Relaxed structures from a DFT study of C on Sb's site at the Sb core of the 30° Shockley partial in AlSb (F-43m)

They can include metastable forms and reference structures, such as a clean host or a free molecule. Learned potentials proposed many of the starting structures, and made any amorphous part.

The defect in the dipole's cell (Al288CSb287, charge -3), relaxed in r2SCAN:
576
Lattice="23.3494 -21.4254 1.0394 22.1577 21.4254 -0.9375 0 0 17.4789" pbc="T T T"
Sb 13.611 10.237 -0.396
Al 16.152 11.124 -0.261
Al 31.356 11.265 -0.328
Sb 18.713 6.648 -0.211
Sb 26.331 6.695 -0.179
Al 21.243 7.546 -0.176
Al 28.847 7.611 -0.238
Sb 21.227 10.225 -0.189
Sb 28.845 10.291 -0.241
Al 23.755 11.121 -0.183
Sb 16.183 13.81 -0.233
Al 18.724 14.697 -0.154
Al 26.288 14.691 -0.171
Al 18.756 3.962 -0.14
Al 26.389 4.018 -0.12
Sb 23.763 13.795 -0.141
Sb 18.794 17.375 -0.061
Sb 26.337 17.36 -0.082
Al 16.472 0.345 0.035
Al 21.339 18.278 -0.034
Sb 14.032 -0.682 0.122
Al 13.561 -3.437 0.343
Al 29.259 -3.118 0.253
Sb 31.911 -7.566 0.426
Sb 34.463 -3.907 0.418
Al 34.443 -6.614 0.526
Al 11.694 -6.204 0.49
C 11.691 -4.2 0.483
Sb 9.262 -7.493 0.646
Al 6.708 -3.184 0.799
Al 37.027 -3.059 0.911
Sb 6.742 -0.496 1.06
Al 4.295 0.452 1.077
Sb 44.862 -0.464 1.169
Al 42.377 0.452 1.234
Sb 4.628 3.119 1.341
Sb 37.188 -0.396 1.366
Al 7.223 3.93 1.452
Sb 7.254 6.633 1.525
Al 37.573 4.102 1.616
Sb 37.612 6.766 1.653
Al 9.797 7.522 1.714
Sb 12.44 3.032 1.841
Sb 35.067 3.271 1.809
Al 32.587 7.652 1.799
Sb 32.573 10.308 1.824
Al 12.343 11.163 1.764
Sb 14.91 6.659 1.87
Sb 30.097 6.697 1.936
Sb 17.43 10.237 1.936
Al 27.55 11.139 1.948
Al 14.957 3.971 1.956
Al 30.155 4.02 2.002
Sb 22.53 6.672 2.015
Al 17.441 7.555 1.96
Al 25.051 7.567 2.004
Sb 25.028 10.238 1.995
Al 19.963 11.126 1.993
Sb 19.98 13.804 2.033
Sb 27.552 13.803 1.989
Sb 10.497 -0.812 2.063
Sb 32.735 -0.447 2.12
Sb 20.072 3.104 2.063
Sb 27.651 3.114 2.069
Al 22.59 3.997 2.076
Al 22.512 14.696 2.053
Sb 22.569 17.371 2.145
Al 25.102 18.273 2.12
Al 10.749 -3.525 2.153
Sb 17.758 -0.47 2.241
Sb 25.296 -0.459 2.22
Al 12.839 0.39 2.233
Al 20.245 0.433 2.217
Al 27.804 0.44 2.181
Al 17.773 -3.143 2.338
Sb 20.395 -18.293 2.399
Al 22.922 -17.393 2.368
Sb 22.991 -14.715 2.447
Al 22.98 -6.69 2.448
Sb 15.257 -4.051 2.392
Sb 22.91 -4.016 2.372
Al 25.433 -3.132 2.38
Al 17.97 -13.793 2.505
Al 25.525 -13.832 2.464
Sb 25.546 -11.151 2.489
Sb 17.971 -11.125 2.53
Al 28.084 -10.276 2.547
Al 20.489 -10.245 2.484
Sb 20.461 -7.573 2.461
Sb 28.071 -7.593 2.507
Al 15.402 -6.704 2.54
Sb 30.558 -4.012 2.481
Al 33.086 -3.073 2.533
Al 12.917 -10.199 2.601
Sb 12.88 -7.536 2.553
Al 30.603 -6.692 2.586
Al 35.049 0.731 2.617
Sb 33.167 -11.197 2.697
Sb 35.715 -7.56 2.743
Al 7.908 -6.71 2.821
Sb 8.095 -4.069 2.856
Al 38.265 -6.701 2.982
Sb 38.325 -4.018 3.073
Al 40.892 -3.141 3.174
Sb 3.028 -0.468 3.227
Al 8.25 0.28 3.211
Al 0.557 0.455 3.296
Sb 41.136 -0.468 3.406
Al 38.643 0.412 3.508
Sb 8.546 2.974 3.615
Sb 38.794 3.116 3.751
Al 36.352 7.677 3.845
Sb 11.081 6.588 3.923
Al 11.1 3.869 3.976
Al 33.865 4.202 4.003
Sb 33.826 6.842 3.992
Al 13.608 7.538 4.031
Sb 13.614 10.24 3.973
Al 31.314 11.17 4.033
Al 28.833 7.582 4.127
Sb 28.804 10.249 4.125
Al 16.152 11.133 4.11
Sb 16.176 13.82 4.142
Sb 16.271 3.105 4.178
Sb 31.423 3.12 4.174
Al 18.79 3.999 4.231
Al 26.378 4.002 4.247
Sb 18.732 6.678 4.159
Sb 26.319 6.676 4.188
Al 21.259 7.564 4.194
Sb 21.241 10.241 4.178
Al 23.768 11.134 4.183
Sb 23.782 13.809 4.222
Al 18.719 14.701 4.223
Al 26.309 14.709 4.184
Sb 26.409 17.379 4.244
Al 31.514 0.422 4.328
Sb 23.867 3.106 4.273
Sb 18.78 17.379 4.324
Al 21.324 18.28 4.347
Sb 21.515 -0.456 4.416
Sb 29.015 -0.457 4.411
Al 16.484 0.432 4.401
Al 24.02 0.433 4.395
Sb 24.166 -18.293 4.546
Sb 19.078 -4.013 4.543
Al 21.601 -3.13 4.532
Sb 14.02 -0.491 4.481
Al 19.143 -17.392 4.601
Al 26.718 -17.404 4.569
Al 21.731 -13.822 4.64
Sb 24.253 -7.581 4.644
Al 19.187 -6.681 4.643
Sb 26.72 -4.025 4.589
Al 14.105 -3.178 4.63
Al 29.246 -3.122 4.631
Sb 19.209 -14.712 4.675
Sb 26.786 -14.722 4.651
Al 29.342 -13.87 4.737
Sb 29.366 -11.173 4.743
Sb 21.747 -11.143 4.668
Al 24.273 -10.259 4.67
Al 16.707 -10.237 4.724
Sb 16.683 -7.576 4.713
Al 26.783 -6.702 4.675
Sb 11.636 -4.118 4.671
Sb 14.181 -11.084 4.788
Sb 31.915 -7.566 4.795
Al 11.697 -6.751 4.811
Sb 34.48 -3.906 4.784
Al 31.903 -10.268 4.857
Al 34.449 -6.616 4.893
Sb 9.16 -7.602 4.993
Al 6.801 -3.141 5.079
Al 35.107 0.732 5.234
Al 37.067 -3.093 5.263
Sb 6.816 -0.47 5.357
Al 4.343 0.44 5.387
Sb 44.809 -0.461 5.573
Al 42.317 0.451 5.646
Sb 37.419 -0.463 5.72
Sb 4.645 3.109 5.696
Al 7.247 3.902 5.797
Al 37.595 4.114 5.95
Sb 7.265 6.615 5.878
Sb 37.613 6.779 6.011
Sb 35.109 3.25 6.132
Al 9.804 7.516 6.075
Al 12.344 11.163 6.133
Sb 10.296 -0.61 6.169
Sb 12.445 3.032 6.222
Sb 14.913 6.67 6.242
Al 32.578 7.654 6.207
Sb 32.567 10.307 6.213
Al 14.954 3.982 6.33
Al 30.143 4.02 6.341
Sb 30.088 6.695 6.308
Al 17.444 7.563 6.329
Sb 17.436 10.244 6.303
Al 27.544 11.136 6.321
Sb 20.079 3.115 6.438
Sb 27.64 3.112 6.439
Sb 22.532 6.675 6.386
Al 25.052 7.566 6.374
Sb 25.025 10.239 6.366
Al 19.971 11.13 6.361
Sb 19.994 13.808 6.399
Sb 27.548 13.803 6.356
Al 22.528 14.702 6.416
Sb 32.953 -0.386 6.472
Al 22.596 4 6.451
Sb 22.608 17.376 6.498
Al 25.151 18.279 6.459
Sb 17.748 -0.452 6.609
Sb 25.26 -0.463 6.61
Al 12.677 0.361 6.629
Al 20.241 0.442 6.587
Al 27.759 0.437 6.581
Al 22.912 -17.393 6.741
Sb 22.89 -4.015 6.738
Al 25.416 -3.136 6.749
Sb 20.38 -18.293 6.774
Sb 22.987 -14.714 6.819
Al 25.521 -13.826 6.834
Sb 20.456 -7.567 6.835
Al 22.975 -6.688 6.821
Sb 15.357 -4.022 6.84
Sb 30.581 -3.99 6.846
Al 17.85 -3.126 6.75
Al 17.973 -13.79 6.874
Sb 17.968 -11.123 6.903
Sb 25.547 -11.145 6.859
Al 28.087 -10.269 6.912
Al 20.485 -10.239 6.855
Sb 28.081 -7.583 6.874
Al 15.417 -6.689 6.901
Al 10.414 -3.14 6.909
Al 33.115 -3.038 6.89
Al 12.934 -10.252 7.015
Sb 12.918 -7.602 7.014
Al 30.615 -6.677 6.952
Sb 33.17 -11.201 7.063
Sb 35.712 -7.558 7.116
Al 7.907 -6.719 7.201
Sb 7.93 -4.067 7.279
Al 38.261 -6.696 7.364
Sb 38.311 -4.011 7.472
Al 40.876 -3.129 7.561
Sb 3.086 -0.462 7.564
Al 8.276 0.324 7.597
Al 0.608 0.451 7.643
Sb 41.046 -0.448 7.83
Al 38.544 0.495 7.967
Sb 8.523 3.015 8.005
Sb 38.773 3.176 8.135
Al 36.358 7.641 8.23
Al 11.086 3.882 8.338
Al 33.861 4.075 8.349
Sb 11.082 6.599 8.294
Sb 13.618 10.246 8.343
Sb 33.849 6.744 8.354
Al 13.609 7.546 8.401
Al 31.305 11.182 8.406
Sb 16.265 3.109 8.549
Sb 31.386 3.141 8.534
Sb 18.73 6.681 8.53
Al 28.828 7.577 8.501
Sb 28.801 10.247 8.497
Al 16.159 11.132 8.479
Sb 16.19 13.817 8.508
Al 31.597 0.477 8.616
Sb 23.868 3.108 8.649
Al 18.784 4.002 8.603
Al 26.38 4.004 8.622
Sb 26.314 6.678 8.562
Al 21.257 7.565 8.565
Sb 21.238 10.242 8.551
Al 23.765 11.134 8.556
Sb 23.781 13.809 8.594
Al 18.734 14.703 8.586
Al 26.308 14.707 8.557
Sb 26.364 17.379 8.641
Sb 29.089 -0.45 8.745
Sb 18.817 17.38 8.68
Al 21.371 18.278 8.71
Sb 21.485 -0.453 8.802
Al 16.453 0.435 8.768
Al 23.991 0.434 8.781
Sb 24.179 -18.295 8.905
Al 26.729 -17.404 8.921
Al 21.622 -3.127 8.923
Sb 13.974 -0.463 8.854
Al 19.143 -17.385 8.98
Sb 19.207 -14.707 9.049
Sb 26.792 -14.723 9.012
Al 21.73 -13.818 9.012
Sb 21.746 -11.139 9.038
Al 24.274 -10.256 9.039
Sb 24.257 -7.578 9.012
Al 19.184 -6.681 9.022
Al 26.787 -6.698 9.042
Sb 19.111 -4.009 8.955
Sb 26.719 -4.019 8.955
Al 14.081 -3.134 9.022
Al 29.251 -3.119 8.992
Al 29.347 -13.869 9.086
Sb 29.367 -11.173 9.103
Al 16.702 -10.237 9.099
Sb 16.673 -7.57 9.088
Sb 14.185 -11.119 9.199
Al 31.904 -10.27 9.222
Sb 31.912 -7.568 9.164
Al 11.66 -6.694 9.198
Sb 11.601 -4.048 9.177
Sb 34.463 -3.907 9.157
Al 34.444 -6.615 9.265
Sb 9.147 -7.593 9.376
Al 6.726 -3.124 9.512
Al 37.027 -3.059 9.652
Sb 6.81 -0.448 9.726
Al 4.338 0.451 9.762
Sb 44.883 -0.464 9.929
Al 42.392 0.449 9.985
Sb 37.188 -0.395 10.109
Sb 4.632 3.123 10.065
Al 7.219 3.958 10.154
Sb 7.254 6.655 10.248
Al 37.571 4.111 10.363
Sb 37.606 6.777 10.41
Al 9.803 7.524 10.444
Al 32.585 7.649 10.543
Al 12.347 11.165 10.504
Sb 12.432 3.038 10.59
Sb 35.067 3.275 10.551
Sb 14.91 6.67 10.612
Sb 32.566 10.306 10.569
Sb 10.288 -0.617 10.687
Al 14.943 3.982 10.701
Al 30.154 4.017 10.743
Sb 30.095 6.693 10.678
Al 17.442 7.562 10.701
Al 25.047 7.564 10.748
Sb 17.436 10.245 10.678
Sb 25.022 10.237 10.737
Al 19.97 11.133 10.734
Al 27.541 11.133 10.693
Sb 27.543 13.8 10.73
Sb 20.067 3.11 10.809
Sb 27.649 3.112 10.81
Al 22.587 3.996 10.822
Sb 22.526 6.672 10.758
Sb 19.995 13.813 10.773
Al 22.53 14.705 10.792
Sb 32.737 -0.446 10.858
Al 27.803 0.438 10.921
Sb 22.616 17.381 10.892
Al 25.164 18.282 10.874
Sb 25.294 -0.461 10.961
Sb 17.683 -0.45 11.002
Al 12.659 0.374 11.034
Al 20.192 0.436 10.97
Sb 20.401 -18.294 11.138
Al 22.928 -17.396 11.104
Sb 22.899 -4.015 11.126
Al 17.826 -3.122 11.137
Al 25.425 -3.135 11.125
Sb 22.995 -14.717 11.185
Al 17.968 -13.791 11.249
Al 25.529 -13.833 11.2
Sb 25.548 -11.152 11.226
Al 20.486 -10.241 11.227
Sb 20.46 -7.569 11.206
Sb 28.072 -7.594 11.242
Al 22.98 -6.689 11.191
Sb 15.326 -4.011 11.228
Sb 30.557 -4.012 11.218
Sb 17.967 -11.123 11.276
Al 28.086 -10.278 11.277
Al 15.399 -6.677 11.276
Al 30.604 -6.693 11.323
Al 33.084 -3.073 11.271
Sb 33.171 -11.194 11.434
Al 12.92 -10.212 11.396
Sb 12.885 -7.548 11.406
Al 35.049 0.733 11.357
Sb 35.718 -7.557 11.483
Al 10.409 -3.117 11.459
Al 7.902 -6.728 11.594
Al 38.269 -6.699 11.722
Sb 7.93 -4.078 11.664
Sb 38.332 -4.017 11.81
Al 40.902 -3.142 11.912
Al 8.226 0.4 11.922
Sb 3.123 -0.457 11.97
Al 0.624 0.446 12.042
Sb 41.141 -0.469 12.15
Al 38.647 0.41 12.248
Sb 8.489 3.066 12.361
Sb 38.8 3.113 12.488
Al 36.348 7.692 12.609
Al 11.066 3.882 12.699
Al 33.866 4.206 12.746
Sb 11.076 6.598 12.668
Sb 33.825 6.846 12.738
Sb 13.614 10.241 12.716
Al 13.605 7.538 12.774
Al 31.314 11.175 12.779
Sb 16.245 3.094 12.921
Sb 31.425 3.122 12.916
Sb 18.722 6.669 12.902
Sb 26.319 6.676 12.929
Al 21.25 7.559 12.937
Al 28.833 7.584 12.868
Sb 21.238 10.237 12.921
Sb 28.804 10.252 12.868
Al 16.153 11.133 12.851
Al 23.767 11.133 12.929
Sb 16.18 13.821 12.881
Al 26.315 14.708 12.937
Sb 23.866 3.104 13.015
Al 18.771 3.988 12.976
Al 26.377 4.001 12.988
Sb 23.786 13.81 12.967
Al 18.724 14.701 12.961
Sb 26.425 17.381 13.044
Sb 21.506 -0.459 13.146
Sb 29.019 -0.457 13.149
Al 24.013 0.431 13.131
Al 31.517 0.424 13.067
Sb 18.791 17.38 13.061
Al 21.339 18.28 13.082
Al 16.373 0.419 13.181
Sb 24.179 -18.296 13.282
Al 19.148 -17.395 13.34
Al 26.727 -17.406 13.297
Sb 19.074 -4.011 13.347
Sb 26.723 -4.029 13.328
Al 21.598 -3.132 13.3
Sb 13.867 -0.494 13.296
Sb 19.214 -14.715 13.413
Sb 26.792 -14.723 13.388
Al 21.736 -13.824 13.378
Sb 21.751 -11.146 13.405
Al 24.278 -10.261 13.408
Sb 16.675 -7.565 13.449
Sb 24.257 -7.584 13.383
Al 19.183 -6.68 13.388
Al 26.787 -6.706 13.414
Al 14.055 -3.171 13.443
Al 29.248 -3.122 13.369
Al 29.341 -13.856 13.464
Sb 29.366 -11.163 13.478
Al 16.702 -10.226 13.468
Sb 31.916 -7.564 13.533
Sb 34.481 -3.906 13.52
Sb 14.173 -11.065 13.585
Al 31.905 -10.265 13.593
Al 11.649 -6.642 13.627
Al 34.45 -6.615 13.631
Sb 9.148 -7.595 13.766
Sb 11.552 -3.981 13.768
Al 6.827 -3.164 13.939
Al 37.067 -3.094 13.998
Al 35.105 0.732 13.972
Sb 6.928 -0.482 14.097
Al 4.431 0.439 14.159
Sb 44.838 -0.461 14.306
Al 42.337 0.449 14.381
Sb 4.644 3.118 14.44
Sb 37.415 -0.464 14.456
Al 7.214 3.974 14.536
Sb 7.254 6.665 14.626
Al 37.6 4.105 14.687
Sb 37.621 6.767 14.75
Al 9.802 7.53 14.816
Sb 35.111 3.249 14.871
Al 12.344 11.167 14.874
Sb 12.384 2.998 14.968
Sb 14.892 6.636 14.986
Sb 30.093 6.705 15.049
Al 32.582 7.668 14.951
Sb 17.426 10.227 15.045
Sb 32.57 10.324 14.96
Al 14.918 3.939 15.076
Al 30.146 4.028 15.082
Sb 22.528 6.668 15.126
Al 17.426 7.54 15.072
Al 25.049 7.561 15.115
Sb 25.024 10.233 15.109
Al 19.961 11.119 15.103
Al 27.545 11.128 15.069
Sb 19.988 13.799 15.139
Sb 27.536 13.791 15.111
Sb 32.953 -0.386 15.212
Sb 20.069 3.1 15.176
Sb 27.644 3.116 15.178
Al 22.588 3.992 15.191
Al 22.521 14.697 15.158
Sb 22.592 17.373 15.247
Al 25.131 18.277 15.225
Sb 17.737 -0.476 15.327
Sb 25.268 -0.464 15.339
Al 20.232 0.428 15.316
Al 27.765 0.441 15.316
Sb 20.39 -18.294 15.512
Al 22.922 -17.397 15.478
Sb 22.907 -4.019 15.483
Al 17.757 -3.146 15.537
Al 25.429 -3.136 15.49
Sb 22.993 -14.718 15.557
Al 17.977 -13.79 15.609
Al 25.527 -13.829 15.573
Sb 17.973 -11.123 15.637
Sb 25.551 -11.148 15.598
Al 20.491 -10.244 15.592
Sb 20.46 -7.574 15.571
Sb 28.083 -7.585 15.615
Al 15.392 -6.681 15.63
Al 22.979 -6.693 15.559
Sb 30.585 -3.99 15.584
Al 33.118 -3.038 15.628
Al 12.637 0.354 15.551
Al 28.09 -10.271 15.654
Al 30.617 -6.677 15.691
Sb 15.232 -4.028 15.683
Sb 33.169 -11.191 15.805
Al 12.907 -10.159 15.793
Sb 12.866 -7.485 15.836
Sb 35.712 -7.556 15.856
Al 7.892 -6.74 15.991
Al 38.26 -6.696 16.102
Sb 8.028 -4.098 16.119
Sb 38.308 -4.011 16.207
Al 40.873 -3.13 16.292
Sb 3.117 -0.462 16.311
Al 10.667 -3.492 16.387
Al 8.035 0.376 16.397
Al 0.628 0.45 16.381
Sb 10.405 -0.789 16.611
Sb 41.045 -0.45 16.556
Al 38.544 0.489 16.699
Sb 8.481 3.038 16.732
Sb 38.778 3.167 16.871
Sb 11.067 6.597 17.038
Al 36.36 7.637 16.956
Al 11.063 3.883 17.084
Al 33.862 4.075 17.087
Sb 33.851 6.744 17.091
Al 13.601 7.535 17.142
Sb 16.233 3.033 17.286
Sb 31.387 3.143 17.273
Al 31.597 0.479 17.355
Sb 23.877 3.113 17.385
Sb 21.505 -0.456 17.52
Sb 29.09 -0.449 17.484
Al 24.007 0.437 17.51
Sb 24.18 -18.295 17.651
Al 19.145 -17.386 17.715
Al 26.728 -17.407 17.671
Al 21.734 -13.82 17.749
Sb 19.114 -4.024 17.68
Sb 26.73 -4.02 17.695
Al 21.624 -3.129 17.654
Sb 19.21 -14.708 17.784
Sb 26.791 -14.725 17.757
Al 29.342 -13.863 17.848
Sb 21.751 -11.143 17.775
Al 24.278 -10.258 17.778
Al 16.707 -10.236 17.831
Sb 16.669 -7.574 17.814
Sb 24.26 -7.58 17.751
Al 19.179 -6.694 17.754
Al 26.79 -6.699 17.782
Sb 29.365 -11.169 17.854
Sb 14.193 -11.125 17.914
Al 31.902 -10.266 17.966
